Calculated properties

formula & case & method & remark & highest harmonic frequency from the guest-only partial Hessian [cm-1] & guest harm. vib. freq. (2nd highest, glass fixed) [cm-1] & rigid-host harmonic frequency ω of guest mode 3 (in descending order of frequency) [cm-1] & guest harm. vib. freq. (4th highest, glass fixed) [cm-1] & guest harm. vib. freq. (5th highest, glass fixed) [cm-1] & guest harm. vib. freq. (6th highest, glass fixed) [cm-1] \\
\hline
amorphous SiO2 (OH/Si = 1/6, modeled as Si36O75H6) & one NH3 molecule, transition state with closest guest–host pair H···O at 2.02 Å, in one cell's bottleneck, bounded by a ring of 10 Si plus 10 O and centred 2.21 Å from the nearest atom of the glass without the guest & r²SCAN+rVV10 & the glass is a bond-switching model; a lower path may be missing & 3600 & 3570 & 3480 & 1690 & 1650 & 1170 \\